The (110) surface of CuMgCdInSe4 (space group I-4) was studied in r2SCAN+rVV10, where its surface energy σ equals 0.86 J/m^2.
the (104) BaMnCuAsTe surface (space group #129) was studied in r2SCAN+rVV10 (remark: may be polar), where its surface energy σ equals 0.74 J/m^2.
The (01-15) surface of BiScIrO6 (space group R3) was studied in r2SCAN, where its surface energy σ equals 0.83 J/m^2.
The (102) surface of MgZnTe2 (space group I-42d) was studied in r2SCAN, where its surface energy σ equals 0.34 J/m^2.
The (01-12) surface plane of (CO2)3(Cl2) (space group #167) was studied in r2SCAN, where its surface energy σ equals 0.01 J/m^2.
the (101) La8Ir5Cu surface (space group #82) was studied in r2SCAN (remark: perhaps lowered by a distortion), where its surface energy σ equals 0.89 J/m^2.
Within r2SCAN+rVV10, the (100) surface of SbTeBr (space group Pnma) is found to have a surface energy σ of 0.22 J/m^2.
Within r2SCAN, the (110) Mg2Co surface (space group #225) is found to have a surface energy σ of 0.19 J/m^2.
Within r2SCAN, the (100) surface of BaB6 (space group Pm-3m) is found to have a surface energy σ of 2.45 J/m^2.
Within PBEsol, the (11-20) MgVMo3N6 surface (space group #182) is found to have a surface energy σ of 2.44 J/m^2.
the (1-31) Gd3Y13O23 surface (space group #1) was studied in r2SCAN, where its surface energy σ equals 1.01 J/m^2.
The (01-18) surface of CaAc2AgAs3 (space group R3m) was studied in r2SCAN+rVV10, where its surface energy σ equals 0.77 J/m^2.
Within r2SCAN+U, the (111) Fe3InO6 surface (space group #206) is found to have a surface energy σ of 0.94 J/m^2.
The (011) surface of YMgZrN3 (space group Cmcm) was studied in r2SCAN (remark: perhaps lowered by a distortion), where its surface energy σ equals 0.68 J/m^2.
The (111) surface of ZrTaN3 (space group Ibca) was studied in r2SCAN, where its surface energy σ equals 1.28 J/m^2.
Within r2SCAN, the (112) NaCaBiO4 surface (space group #62) is found to have a surface energy σ of 0.95 J/m^2.
Within r2SCAN, the (2-1-11) surface of AuZn (space group P31m) is found to have a surface energy σ of 0.94 J/m^2.
Within r2SCAN, the (111) WOs surface (space group #51) is found to have a surface energy σ of 3.04 J/m^2.
Within r2SCAN, the (301) LiZnAsSe4 surface (space group #82) is found to have a surface energy σ of 0.29 J/m^2.
Within r2SCAN, the (001) BaMgZnP2 surface (space group #62) is found to have a surface energy σ of 0.67 J/m^2.
the (110) Rh2FeIn surface (space group #225) was studied in r2SCAN, where its surface energy σ equals 1.61 J/m^2.
Within r2SCAN, the (10-11) surface of Cs4BaI6 (space group R-3c) is found to have a surface energy σ of 0.15 J/m^2.
the (110) full-Heusler Co2MnAl surface was studied in r2SCAN, where its surface energy σ equals 2.36 J/m^2.
the (101) Cr4Pd surface (space group #139) was studied in r2SCAN+rVV10, where its surface energy σ equals 2.25 J/m^2.